1. polar Pca2₁ HfO2 containing Y on 6.25% of cation sites together with compensating O-site vacancies on 1.56% of O sites, polar-phase (001) in-plane lattice, ε_∥ = -2%, this phase in its lowest-energy epitaxial orientation, single quasirandom Hf30Y2O63 supercell: r²SCAN+rVV10 (remark: not checked against measurements) energy relative to the polar Pca21 film -24.8 meV per formula unit